First-principles data

| compound | space group | functional | remark | result |
|---|---|---|---|---|
| triclinic C$_{22}$H$_{20}$CdN$_{6}$O$_{10}$ | P$\bar{1}$ | r2SCAN+rVV10 | - | distance to the next valence band 0.56 eV |
| monoclinic Sr$_{3}$Ce$_{2}$ThAs$_{6}$ | C2/m | r2SCAN+rVV10 | - | field gradient Vzz (Th) 8.88 ×10²¹ V/m²; field gradient's asymmetry (Th) 0.01; quadrupole coupling size (Th) 668 MHz; highest NQR line (Th) 200 MHz |
| tetragonal Ca$_{2}$ScRh$_{5}$Ge$_{2}$ | P4/mbm | DFT-r2SCAN | - | electrons per atom (filled shells, Sc 3d) 1.7; band centre from the Fermi level (filled shells, Sc 3d) -2.07 eV; electrons per atom (filled shells, Rh 4d) 8.6; band centre from the Fermi level (filled shells, Rh 4d) -2.37 eV; electrons per atom (filled shells, Ge 4s) 1.4; band centre from the Fermi level (filled shells, Ge 4s) -9.66 eV |
| rhombohedral Rb$_{3}$Tl$_{3}$ZnF$_{8}$ | R$\bar{3}$m | DFT-r2SCAN | - | electron density of states mass 4.4 m_e; effective density of conduction states at 300 K 2.3e+20 per cm³; distance to the next conduction band 0.69 eV; hole mass 18 m_e; hole density of states mass 15 m_e; effective density of valence states at 300 K 1.4e+21 per cm³ |
| K3Mg2US6 | C2/m | DFT-r2SCAN | - | energy above hull 4 meV/atom; cohesive energy 4.09 eV/atom; density 3.46 g/cm³; formation energy with spin-orbit coupling -1.664 eV/atom |
| Na4GeS4 | P-421c | DFT-r2SCAN | - | field gradient Vzz (Na) -0.82 ×10²¹ V/m²; field gradient's asymmetry (Na) 0.42; quadrupole coupling size (Na) 2.07 MHz; highest NQR line (Na) 1.06 MHz; field gradient Vzz (Ge) 1.05 ×10²¹ V/m²; field gradient's asymmetry (Ge) 0.00 |
| tetragonal RuPd$_{4}$ | I4/m | DFT-r2SCAN | - | shear modulus 63.0 GPa; Young's modulus 169 GPa; Poisson ratio 0.34; density 11.8 g/cm³; hydrostatic bulk modulus 182 GPa; universal anisotropy index 1.6 |
| monoclinic ordered Cs$_{0.5}$K$_{0.5}$InCl$_{2}$ | P2/m | DFT-HSE06 | - | theoretical least direct gap 3.35 eV; theoretical band gap with spin-orbit coupling 3.13 eV |
| triclinic BaAg$_{2}$VSe$_{3}$S | P1 | r2SCAN+rVV10 | - | site moments (V) 1.04 μB; site moments (S) -0.04 μB |
| CsAgZnCl4 | P21/m | DFT-HSE06 | - | theoretical least direct gap 4.57 eV; theoretical band gap with spin-orbit coupling 4.53 eV |
| monoclinic AgIr$_{4}$S$_{8}$ | C2/m | DFT-r2SCAN | - | mean interband ε2 from 800 to 2500 nm 4.9 |
| hexagonal Y$_{2}$CTe | P6$_{3}$/mmc | DFT-r2SCAN | - | resistivity times mean free path along worst axis 191 ×10⁻¹⁶ Ω m² |
| monoclinic Mg$_{2}$Pt$_{2}$Ga | C2/c | DFT-r2SCAN | - | states at the Fermi level 0.23 per eV per atom |
| tetragonal CaRuSn | P4/nmm | DFT-r2SCAN | - | resistivity times mean free path along worst axis 99.5 ×10⁻¹⁶ Ω m² |
| orthorhombic TlHg$_{3}$As$_{2}$Cl$_{3}$ | Pbcm | r2SCAN+rVV10 | - | electron effective mass 0.35 m_e |
| rhombohedral Sc$_{2}$PS | R$\bar{3}$m | DFT-r2SCAN | - | resistivity times mean free path along worst axis 15.7 ×10⁻¹⁶ Ω m² |
| orthorhombic Sc$_{6}$Ru$_{2}$Bi | Immm | DFT-r2SCAN | - | states at the Fermi level per eV per atom of its element (Sc 3d) 1.00; states at the Fermi level per eV per atom of its element (Ru 4d) 0.34; states at the Fermi level per eV per atom of its element (Bi 6s) 0.010; states at the Fermi level per eV per atom of its element (Bi 6p) 0.096 |
| tetragonal ZrNbGa$_{6}$ | P4/mmm | DFT-r2SCAN | - | quadrupole coupling size (Nb) 53.0 MHz; highest NQR line (Nb) 8.84 MHz |
| rhombohedral La$_{2}$NiSnO$_{6}$ | R$\bar{3}$ | r2SCAN+U | - | magnetic moment 0.0 μB/atom |
| Cs2AgI5 | Fmmm | DFT-HSE06 | - | theoretical band gap 1.8 eV |
| Sn4SbTe2Se | P2/m | r2SCAN+rVV10 | - | band centre from the Fermi level (filled shells, Se 4p) -3.27 eV |
| CaMg14Zr | P4/mmm | DFT-r2SCAN | metallic, and in good metals electrons carry most of the heat | bulk over shear modulus 1.99; longitudinal sound speed 5.63 km/s; transverse sound speed 3.09 km/s; mean sound speed 3.44 km/s; Debye temperature 359 K; minimum lattice thermal conductivity 0.81 W/(m K) |
| Hf4InGaP2 | P-6m2 | DFT-r2SCAN | - | bulk modulus 120 GPa |
| AlCl4 | C2/m | r2SCAN+rVV10 | - | electrons per atom (filled shells, Al 3p) 1.5; electrons per atom (filled shells, Cl 3p) 5.3; band centre from the valence band top (filled shells, Cl 3p) -2.28 eV |